DFT results

Task: estimate the DFT-PBEsol result for the band of the N-H stretch of NH bonded to N and two Rh (one mode per cell) at the reacting site after the step N2H4 → NHNH2* + H* (N2H4 dissociates at a bond to H) on bare (111)-oriented Rh (1.0 nm² cell) (remark: the product may have lower forms).
Answer: bond length averaged over the stretching bonds 1.029 Å

Task: estimate the DFT-PBEsol result for the band of the Si-O stretch of OH bonded to Hf and Si (one mode per cell) at the reacting site before the step O-HfCl3* + tBuOH → O-HfCl2(OtBu)* + HCl (earlier: HfCl4 binds at O-H and loses Cl as HCl) on hydroxylated α-cristobalite SiO2(101) (single silanols, 4.9 OH/nm²) (1.6 nm² cell).
Answer: bond length averaged over the stretching bonds 1.685 Å

Task: estimate the rev-vdW-DF2 result for the band of the Hf-O stretch of O bonded to Hf and Mo (mixed with the antisymmetric Hf-O stretch of O bonded to three Hf and Mo; Mo-O stretch of O bonded to three Hf and Mo; one mode per cell) at the reacting site before the step O-MoO2Cl* + H2O → O-MoO2(OH)* + HCl (earlier: MoO2Cl2 binds at O-H and loses Cl as HCl) on hydroxylated monoclinic HfO2(-111), with 2.3 terminal OH and 2.3 bridging OH per nm² (1.3 nm² cell).
Answer: bond length averaged over the stretching bonds 2.214 Å

Q: What does r²SCAN+rVV10 give for the band of the Hf-Cl stretch of Cl bonded to Hf (2 modes per cell) at the reacting site after the step O-H* + HfCl4 → O-HfCl3* + HCl on AlN(10-10), with one OH on each top Al and one H on each top N (0.9 nm² cell) (remark: the product may have lower forms)?
A: The bond length averaged over the stretching bonds is 2.375 Å and the Cartesian spring constant between the bonded atoms along the internuclear axis is 11.1 eV/Å².

Q: What does r²SCAN+rVV10 give for the band of the Ru-C stretch of CH bonded to two C and Ru (mixed with the skeletal bend at CH bonded to two C and Ru; one mode per cell) at the reacting site before the step C5H5* + H* → CpH (earlier: CpH dissociates at a bond to H) on bare (0001)-oriented Ru (1.0 nm² cell)?
A: The bond length averaged over the stretching bonds is 2.165 Å, the Cartesian spring constant between the bonded atoms along the internuclear axis is 6.0 eV/Å² and the relative contribution of the named vibration to the band is 51 %.

Task: estimate the DFT-PBEsol result for the band of the Al-O stretch of OH bonded to two Al and Hf (one mode per cell) at the reacting site before the step O-HfCl3* + H2O → O-HfCl2(OH)* + HCl (earlier: HfCl4 binds at O-H and loses Cl as HCl) on hydroxylated α-Al2O3(0001), with 15.3 bridging OH per nm² (1.4 nm² cell).
Answer: bond length averaged over the stretching bonds 1.868 Å

Q: What does DFT-PBEsol give for the band of the O-H stretch of hydrogen-bonded OH bonded to two Zr (one mode per cell) at the reacting site before the step O-HfCl3* + H2O → O-HfCl2(OH)* + HCl (earlier: HfCl4 binds at O-H and loses Cl as HCl) on hydroxylated m-ZrO2(-111) with 4.5 bridging OH/nm² (1.3 nm² cell)?
A: The bond length averaged over the stretching bonds is 0.985 Å.

Task: estimate the rev-vdW-DF2 result for the band of the antisymmetric N-H stretch of weakly hydrogen-bonded NH2 bonded to Si (one mode per cell) at the reacting site before the step N-HfCl(NH2)2* + NH3 → N-Hf(NH2)3* + HCl (earlier: HfCl4 binds at N-H and loses Cl as HCl, then NH3 replaces the grafted group's Cl with NH2, releasing HCl (twice)) on β-Si3N4(0001) with 6.0 NH2 and 6.0 NH per nm² (1.5 nm² cell).
Answer: bond length averaged over the stretching bonds 1.021 Å

Task: estimate the rev-vdW-DF2 result for the band of the antisymmetric N-C stretch of CH3 bonded to N (one mode per cell) at the reacting site after the step SiMe3(NMe2) → SiMe3* + NMe2* on bare (10-10) surface of GaN (1.0 nm² cell) (remark: the product may have lower forms).
Answer: bond length averaged over the stretching bonds 1.451 Å

Q: What does DFT-PBEsol give for the band of the symmetric Si-F stretch of F bonded to Mo and Si (one mode per cell) at the reacting site before the step F* + SiF3* → SiF4 (earlier: SiF4 dissociates at its bond to F) on bare (110)-oriented Mo (1.1 nm² cell)?
A: The bond length averaged over the stretching bonds is 1.686 Å.

Q: What does rev-vdW-DF2 give for the band of the O-H stretch of weakly hydrogen-bonded OH bonded to three La (the higher in wavenumber of 2 such; 2 modes per cell) at the reacting site after the step O-H* + HfCl4 → O-HfCl3* + HCl on hydroxylated hexagonal La2O3(0001), with 10.0 OH per nm² (1.2 nm² cell) (remark: one of several forms of this termination; the product may have lower forms)?
A: The bond length averaged over the stretching bonds is 0.974 Å.

Q: What does DFT-PBEsol give for the band of the Si-N stretch of N bonded to two C and Si (mixed with the symmetric N-C stretch of CH3 bonded to N; one mode per cell) at the reacting site before the step O-H* + O-SiMe2(NMe2)* → (O)2SiMe2* + HNMe2 (earlier: SiMe2(NMe2)2 binds at O-H and loses NMe2 as HNMe2) on amorphous InGaZnO4 surface with 6.9 OH groups per nm² (1.2 nm² cell) (remark: one small patch, and a learned potential made the glass)?
A: The bond length averaged over the stretching bonds is 1.806 Å.

Q: What does r²SCAN+rVV10 give for the band of the symmetric Ge-H stretch of GeH3 bonded to Ge (one mode per cell) at the reacting site after the step Ge2H6(g) → Ge2H5* + H* (at the two atoms of one dimer (bare Si and bare Si)) on H/Si(001)-(2×1) (fully covered apart from the reacting sites) (2.4 nm² cell) (remark: the product may have lower forms)?
A: The bond length averaged over the stretching bonds is 1.529 Å and the Cartesian spring constant between the bonded atoms along the internuclear axis is 15.7 eV/Å².

Q: What does DFT-PBEsol give for the band of the symmetric Ir-N stretch of N bonded to two C and two Ir (mixed with the skeletal bend at Si bonded to three C and Ir; one mode per cell) at the reacting site before the step SiMe3* → SiMe2* + Me* (earlier: SiMe3(NMe2) dissociates at its bond to NMe2) on bare (111)-oriented Ir (1.0 nm² cell)?
A: The bond length averaged over the stretching bonds is 2.119 Å.